Simulation summary

1. Ba2ZrNbO6 in Fm-3m, at 4 GPa: optB88-vdW mean atomic volume 14 A^3/atom
2. POF in P1: HSE06+D3(BJ) computed bandgap 5.7 eV
3. MgSiO3 in Ibam, sheared by +2.25% between the [001] and [010] axes: GW (G₀W₀@r2SCAN) computed direct band gap 7.781 eV [measured: unstrained MgSiO3 (enstatite, Pbca): band gap 8.8 eV (300 K, normal-incidence specular reflectance)]
4. Mo2AsP in Pmn2_1: SG4 ΔEf -0.5 eV atom⁻¹
5. Ni4N in Pm-3m, -0.8% isotropic strain within the (001) plane: r2SCAN computed bandgap 0.0 eV
6. VSnS4 in R3m, fixed SnMoS4 cell: rVV10 mean density of states in a window of roughly ±0.2 eV centred on EF 0.329 states/eV per atom, spin polarization around the Fermi energy -18.37 %, maximum local spin moment 1.018 μ_B
7. chalcostibite CuSbS2 in Pnma, +3.6% uniaxial strain along [100]: TPSSh computed bandgap 1.5 eV [measured: unstrained CuSbS2 (Pnma): band gap 1.5 eV]
8. Al4NbHf in F-43m: HSE06 computed bandgap 0.0 eV
9. SnInAu2 in I-4m2: HSE06 computed bandgap 0.0 eV
10. GaMg in P-6m2: PBEsol minimum optical phonon frequency ω_min at the Γ point (imaginary modes negative) 132.4 cm^-1
11. 15R-ZnS in R3m, [11-20] axis strained by +3.6%, remaining dimensions unchanged: r2SCAN strain energy 9.652 meV atom⁻¹, uniaxial stress σ (positive in tension) 4.269 GPa
12. In6Sc4MgCa in C2/m: optB88-vdW (remark: doubtful: it includes the strain energy of another functional's geometry) ΔEf -0.4 eV atom⁻¹
13. Li2MgSnSe3S in P1: PBEsol computed bandgap 1.9 eV
14. wurtsalt ZrZnN2 in P3m1: PBEsol ΔEf -1.1 eV atom⁻¹
15. RuHfI6 in P-31m: HSE06+D3 unit-cell edge length a 7.363 angstrom, lattice parameter c 6.458 angstrom, theoretical density 5.700 g/cc, mean NN distance 2.727 angstrom, average distance between I and its 2 nearest neighbours 2.764 angstrom
16. Al2InP2Sb in Cm: LDA (remark: doubtful) electron effective mass 0.34 m0
17. Co3N in P-6m2: PET-OMat-S (machine-learned potential) minimum optical phonon frequency ω_min at the Γ point (imaginary modes negative) 127.2 cm^-1
18. MoOBr2Cl2 in P1: DD-PBE0 computed bandgap 1.8 eV
19. AgIn2AsS2 in I-4m2, at 1 GPa: MACE-MPA-0 (machine-learned potential) mean atomic volume 26 A^3/atom
20. Au2CdSiTe4 in I-42m: PBEsol minimum optical phonon frequency ω_min at the Γ point (imaginary modes negative) 17.13 cm^-1
21. InZnAsS in R3m: PET-OMAD-S (machine-learned potential) G_VRH 26.25 GPa, isotropic Young's modulus in the Voigt–Reuss–Hill (VRH) scheme 68.57 GPa, elastic modulus C11 98.70 GPa, elastic modulus C12 39.83 GPa, elastic modulus C13 35.07 GPa, elastic modulus C33 114.4 GPa
22. B2Al2N3As in Cmm2: r2SCAN ΔEf -0.4 eV atom⁻¹
23. AlNi2In in P63/mmc: r2SCAN electrical resistivity at 300 K 6 μΩ-cm
24. SnSrBa in P4/nmm: HSE12 computed bandgap 0.7 eV